{"formula": "O on N's site in a stack of monoclinic HfO2(010) between TiN(001) electrodes with 3.7 more O per nm²", "case": "electrode site coordinated to 6 Ti, 4.2 Å in from interface 1, density per area 9.4×10¹³ cm⁻²", "xc": "HSE06 hybrid DFT", "remark": "one site in one model; not checked against measurements", "formation energy at the metal gate Fermi level, chemical potentials from O₂ and N₂ molecules [eV]": -1.35}